Simulation summary

[HSE06] W2Sr3O9 [No. 15]: computed direct gap Eg^dir = 4.45 eV, computed Eg (with SOC) = 4.39 eV, density ρ = 7.08 g/cm³, formation energy ΔEcp relative to the most competing phases = 29 meV per atom
[HSE06, as a correction to r2SCAN+rVV10] (110) SnO5Se surface [No. 15]: ionization potential from the HSE06 hybrid functional = 10.38 eV, EA (HSE06, most stable surface) = 6.56 eV
[LDA] Zn12Sr [No. 226], compare: mixture: LDA-calculated energy gap = 0.00 eV
[r²SCAN] Ga2Hg3S6 [No. 4], treated as non-magnetic: cell volume per atom = 23.8 Å³/atom
[r²SCAN] ordered Sr0.5Ca0.5CoSi [No. 51]: surface energy weighted by Wulff facet area fractions = 0.70 J m-2, percentage of total facet area from the dominant form in the equilibrium morphology = 57 %, flatness of the crystal's equilibrium form = 3.22, degree of elongation of the equilibrium particle shape = 1.01, sphericity (Wulff construction) = 0.75, nanoparticle formation energy (size 5 nm) = -0.295 eV per atom
[r²SCAN] Pt5RhY2 [No. 164] (remark: the magnetic order is undecided): largest atomic magnetic moment = 0.21 μB, spontaneous magnetization = 0.03 T, unsigned degree of spin polarisation at EF = 6 %, energy gain of the FM state over the most stable alternative spin configuration = 0.0 meV per magnetic atom
[PBEsol] PaZrBi [I4/mmm]: net magnetic moment μ = 0.00 μB per atom
[PBEsol] In27As26I [F-43m]: net magnetic moment μ = 0.00 μB per atom